Computed values

ordered Mn3In0.5Ga0.5C [Fm-3m] (-1% uniaxial strain parallel to [001]) was studied in PBEsol, where its V/N equals 11.0 Å³/atom.

beta-Ge3N4 [P63/m] (biaxially strained by -2% in the (10-10) plane) was studied in PBEsol, where its V/N equals 12.1 Å³/atom.